Crystal, Symmetry, System, Functional, Remark, Result
orthorhombic Ta₂Co₂GeSi, "Pmc2₁, No. 26", -, MACE-MPA-0 (machine-learned potential), without LO-TO splitting, top zone-centre optical mode 430 cm⁻¹
tetragonal ScRuC₂ (scandium ruthenium carbide), "P4/nmm, No. 129", -, r²SCAN, -, V/N 12 Å³ per atom
GdAgOTe, P4/nmm, -, GGA-PBEsol, -, V/N 20 Å³ per atom
orthorhombic intermetallic AgZn₅, "Cmmm, No. 65", -1.2% biaxial strain in the (001) plane, vdW-DF-cx, -, calculated E_g 0.0 eV
Ba4BiO6, R-3c, -1.2% biaxial strain in the (10-10) plane, r²SCAN, -, DOS near E_F (about ±0.4 eV) 0.235 states/eV per atom; strain energy 2.430 meV per atom; ⟨σ_∥⟩ (tension positive) -1.755 GPa
tetragonal AgZn₂GaSe₄ (silver zinc gallium selenide), "I4̄2m, No. 121", -, r2SCAN+D3(BJ), doubtful: it includes the strain energy of another functional's geometry, E_f -0.7 eV per atom
tetragonal LuScSi (lutetium scandium silicide), "I4/mmm, No. 139", -, GGA-PBEsol, -, V/N 21 Å³ per atom
rhombohedral C₃H₁₂AlN, "R3m, No. 160", at 1 GPa, r2SCAN+D3(BJ)-ATM, doubtful, electron band mass 1.63 mₑ
orthorhombic YWN₃ (yttrium tungsten nitride), "Pmc2₁, No. 26", -, PET-MAD-S 1.6 (machine-learned potential), -, V/N 13 Å³ per atom
Sn6Ge5Si, P3m1, -1.6% biaxial strain in the (0001) plane, r²SCAN, -, unit-cell parameter a 4.232 angstrom; lattice constant c 21.60 angstrom; ρ 5.469 g cm⁻³; avg. NN distance r_NN 2.598 angstrom; smallest first-neighbour distance of germanium 2.490 angstrom; maximum distance from Ge to its first-shell neighbors 2.655 angstrom
cubic Be₃HgSe₄ (beryllium mercury selenide), "P4̄3m, No. 215", -, LDA, -, E_f -0.6 eV per atom
tetragonal intermetallic LaPd₆Pb, "P4/mmm, No. 123", -, WC, doubtful: it includes the strain energy of another functional's geometry, E_f -0.5 eV per atom
trigonal Zr₆N (zirconium nitride), "P3̄1m, No. 162", -1% uniaxial strain along [11-20], LDA, -, DOS near E_F (about ±0.2 eV) 0.958 states/eV per atom
trigonal RbTlAg₂Te₂ (rubidium thallium silver telluride), "P3̄m1, No. 164", -, HSE, -, E_f -0.5 eV per atom
monoclinic Mg₄In₂AsPN₈, "Pm, No. 6", -, r²SCAN, -, electron band mass 0.25 mₑ
orthorhombic intermetallic BaPdSn₂, "Cmcm, No. 63", -, HSEsol, -, DOS near E_F (about ±0.2 eV) 0.409 states/eV per atom
In6GaN2Sb5, R3m, -, GGA-PBEsol, -, calculated E_g 0.0 eV
cubic LiScNiSi (lithium scandium nickel silicide), "F4̄3m, No. 216", -, GGA-PBEsol, without LO-TO splitting, top zone-centre optical mode 460 cm⁻¹
SnF4, C2/c, at 4 GPa, HSE06+D3, without LO-TO splitting, top zone-centre optical mode 569 cm⁻¹
Sr4Ni5Pd3Sn2Ge6, Fmm2, -, r²SCAN, -, V/N 19 Å³ per atom
orthorhombic Ti₂VSi₃ (titanium vanadium silicide), "Amm2, No. 38", +1% biaxial strain in the (010) plane, AM05, -, V/N 14 Å³ per atom
C15 CaNi₂, -, -, PBEsol+SOC, -, DOS near E_F (about ±0.2 eV) 0.887 states/eV per atom
monoclinic TiPt₂SSe₅, "Cm, No. 8", -, r2SCAN+D3(BJ), -, E_f -0.7 eV per atom
cubic ZnCoAl₄O₈ (zinc cobalt aluminum oxide), "F4̄3m, No. 216", -, r²SCAN, -, net spin moment 0.2 μB per atom